First-principles data

| crystal | symmetry | system | functional | result |
|---|---|---|---|---|
| tetragonal MgSc4Al5 | P4/mmm | (101) slab, d_slab = 6.2 Å | DFT-r2SCAN | workfunction 3.80 eV |
| hexagonal Nb3S4 | P63/m | Ru at the Nb position (Ru_Nb), 1 in every 12 substituted | DFT-HSE06 | substitutional energy 1.95 eV |
| NbWMo4 | Cmm2 | (010) surface, 6.7 Å film | DFT-r2SCAN | E_surf 3.09 J/m2 |
| tetragonal YZr2Pd9 | P4/mmm | - | optB88-vdW | density of electronic states g(E) within roughly 0.4 eV on either side of the Fermi level 0.143 states/eV per atom |